{"compound": "monoclinic Dy₂Rh₃Si₅", "space_group": "C2/c", "system": "(111) face", "method": "DFT-r2SCAN", "surface energy per unit area [J/m^2]": 1.6}
{"compound": "rhombohedral Rh₄GaGe₃", "space_group": "R3", "system": "(11-23) face", "method": "DFT-r2SCAN", "surface energy per unit area [J/m^2]": 1.4}
{"compound": "Sc4TeS2", "space_group": "Cmcm", "system": "(131) surface", "method": "DFT-PBEsol", "surface energy per unit area [J/m^2]": 0.9}
{"compound": "Si", "system": "(211) face", "method": "r²SCAN+rVV10", "surface energy per unit area [J/m^2]": 1.8, "observed": "Si (Fd-3m): surface energy = 1.24 J/m² (single crystal, solid-vapour)"}
{"compound": "ThCr2Si2-type SrPd₂Sb₂", "system": "(105) face", "method": "r²SCAN+rVV10", "surface energy per unit area [J/m^2]": 0.8}
{"compound": "hexagonal LiBaP", "space_group": "P6₃/mmc", "system": "(10-11) face", "method": "DFT-r2SCAN", "surface energy per unit area [J/m^2]": 0.6}
{"compound": "KCu4Se3", "space_group": "P4/mmm", "system": "(101) surface", "method": "DFT-r2SCAN", "surface energy per unit area [J/m^2]": 0.3}
{"compound": "tetragonal Zr₃Ge", "space_group": "P4₂/n", "system": "(201) face", "method": "r²SCAN+rVV10", "surface energy per unit area [J/m^2]": 2.1}
{"compound": "Nb3Al", "space_group": "P63/mmc", "system": "(20-21) surface", "method": "DFT-r2SCAN", "remark": "perhaps lowered by a distortion", "surface energy per unit area [J/m^2]": 2.0}
{"compound": "HfNiAl", "space_group": "P-62m", "system": "(11-21) surface, no spin", "method": "DFT-r2SCAN", "surface energy per unit area [J/m^2]": 2.1}
{"compound": "AlB2-type ScB₂", "system": "(11-22) face", "method": "DFT-r2SCAN", "surface energy per unit area [J/m^2]": 2.7}
{"compound": "hexagonal Ti₃Nb₂Ga₃", "space_group": "P6₃/mcm", "system": "(11-21) face", "method": "DFT-r2SCAN", "surface energy per unit area [J/m^2]": 2.3}
{"compound": "PuNi3-type YIr₃", "system": "(01-15) face", "method": "DFT-r2SCAN", "surface energy per unit area [J/m^2]": 2.2}
{"compound": "tetragonal Al₂SiTe", "space_group": "I-42d", "system": "(102) face", "method": "DFT-r2SCAN", "surface energy per unit area [J/m^2]": 0.8}
{"compound": "MgAu2Ga", "space_group": "P63/mmc", "system": "(10-12) surface", "method": "DFT-r2SCAN", "surface energy per unit area [J/m^2]": 1.0}
{"compound": "Sc5Ti3N8", "space_group": "R-3m", "system": "(01-12) surface", "method": "DFT-PBEsol", "surface energy per unit area [J/m^2]": 1.4}
{"compound": "orthorhombic TaNiSi", "space_group": "Pnma", "system": "(001) face, spin polarisation off", "method": "DFT-r2SCAN", "surface energy per unit area [J/m^2]": 2.8}
{"compound": "orthorhombic ZrMnGe", "space_group": "Pnma", "system": "(210) face", "method": "DFT-r2SCAN", "surface energy per unit area [J/m^2]": 1.6}
{"compound": "orthorhombic NaSrSb", "space_group": "Pnma", "system": "(210) face", "method": "DFT-r2SCAN", "surface energy per unit area [J/m^2]": 0.5}
{"compound": "Hf6CN", "space_group": "P-31c", "system": "(11-23) surface", "method": "DFT-r2SCAN", "surface energy per unit area [J/m^2]": 2.2}
{"compound": "orthorhombic MnIr₂", "space_group": "Cmcm", "system": "(001) face", "method": "DFT-r2SCAN", "surface energy per unit area [J/m^2]": 2.2}
{"compound": "Sr3SnH2", "space_group": "Cmcm", "system": "(131) surface", "method": "DFT-r2SCAN", "remark": "perhaps lowered by a distortion", "surface energy per unit area [J/m^2]": 0.6}
{"compound": "monoclinic Zn₈NiTa₁₅N₃₂", "space_group": "C2", "system": "(010) face, spin polarisation off", "method": "DFT-r2SCAN", "surface energy per unit area [J/m^2]": 1.3}
{"compound": "orthorhombic Ba₂SrPd", "space_group": "Pnma", "system": "(021) face", "method": "DFT-r2SCAN", "surface energy per unit area [J/m^2]": 0.4}
{"compound": "tetragonal Zn₈PbGe₃Si₄P₁₆", "space_group": "I-4", "system": "(100) face", "method": "DFT-r2SCAN", "surface energy per unit area [J/m^2]": 0.8}
{"compound": "hexagonal Zr₄GaC₂", "space_group": "P6₃/mmc", "system": "(0001) face", "method": "DFT-r2SCAN", "surface energy per unit area [J/m^2]": 1.7}
{"compound": "orthorhombic YNi₂Si", "space_group": "Pnma", "system": "(110) face, spin polarisation off", "method": "DFT-PBEsol", "surface energy per unit area [J/m^2]": 1.7}
{"compound": "monoclinic Ni₃Cu₄Zn", "space_group": "C2/m", "system": "(100) face", "method": "DFT-r2SCAN", "surface energy per unit area [J/m^2]": 1.7}
{"compound": "orthorhombic ThHf₂N₄", "space_group": "Cmcm", "system": "(131) face", "method": "DFT-r2SCAN", "surface energy per unit area [J/m^2]": 1.5}
{"compound": "TaNb2C3", "space_group": "Immm", "system": "(010) surface", "method": "DFT-r2SCAN", "surface energy per unit area [J/m^2]": 1.6}
{"compound": "hexagonal Hf₅Ge₃", "space_group": "P6₃/mcm", "system": "(11-22) face", "method": "DFT-PBEsol", "surface energy per unit area [J/m^2]": 2.0}
{"compound": "tetragonal Hf₂ZrGeO₈", "space_group": "I-42m", "system": "(112) face", "method": "DFT-r2SCAN", "surface energy per unit area [J/m^2]": 1.6}